DFT results

Cl atom loss from gaseous LaCl3(NH3) to form LaCl2(NH3) / CCSD(T)//ωB97X-D3(BJ) (remark: not checked against measurements) / dissociation energy at 0 K 5.53 eV
gas-phase dissociation SnF4(NCMe) → SnF3(NCMe) + F, NCMe: acetonitrile / B2GP-PLYP-D3(BJ)//ωB97X-D3(BJ) (remark: not checked against measurements) / dissociation energy at 0 K 4.77 eV
Cl atom loss from gaseous AlHCl to form AlH / CCSD(T)//ωB97X-D3(BJ) (remark: not checked against measurements) / dissociation energy at 0 K 3.59 eV
the gas-phase dissociation InFI → InF + I / r2SCAN-D4//ωB97X-D3(BJ) (remark: not checked against measurements) / dissociation energy at 0 K 0.94 eV